First-principles data

According to mBEEF, Pd<sub>6</sub>Cd (R-3) has a density of states N(E) averaged over approximately E<sub>F</sub> ± 0.2 eV of 0.940 states/eV per atom.
At the BEEF-vdW level, PdCu4 (Immm) shows a density of states N(E) averaged over approximately E<sub>F</sub> ± 0.2 eV of 0.314 states/eV per atom.
At the DFT (r2SCAN) level, NbTi6Mo (P4/mmm) (on the lattice of NbW6Mo) shows a density of states N(E) averaged over approximately E<sub>F</sub> ± 0.2 eV of 1.838 states/eV per atom.
According to DFT (LDA), IrAg<sub>7</sub> (Fm-3m) has a density of states N(E) averaged over approximately E<sub>F</sub> ± 0.2 eV of 0.407 states/eV per atom.
At the GFN1-xTB (tight binding) level, SbB<sub>3</sub>N<sub>4</sub> (Cm) shows a density of states N(E) averaged over approximately E<sub>F</sub> ± 0.2 eV of 0.195 states/eV per atom.
According to DFT (PBEsol), FeNi<sub>5</sub>As (P4/mmm) (at 2.5 GPa) has a density of states N(E) averaged over approximately E<sub>F</sub> ± 0.2 eV of 0.509 states/eV per atom, an electron spin polarization in an energy window around E<sub>F</sub> of -19.51 %, a maximum site-projected spin moment of 2.982 Bohr magnetons, an E<sub>MCA</sub> (positive: easy axis, negative: easy plane) of -0.014 meV per atom, a magneto-crystalline anisotropy energy (MAE) per volume (positive values favour an easy axis) of -0.197 MJ/m³ and a M<sub>orb</sub> for the most magnetic atomic species of 0.054 Bohr magnetons.
At the GFN1-xTB (tight binding) level, Zr<sub>2</sub>S (P6<sub>3</sub>/mmc) (at 2.5 GPa) shows a density of states N(E) averaged over approximately E<sub>F</sub> ± 0.2 eV of 3.614 states/eV per atom.
At the DFT (LDA) level, Y3PdNiCuSi3 (P-6) (-2.4% biaxial strain in the (0001) plane) shows a density of states N(E) averaged over approximately E<sub>F</sub> ± 0.2 eV of 0.379 states/eV per atom.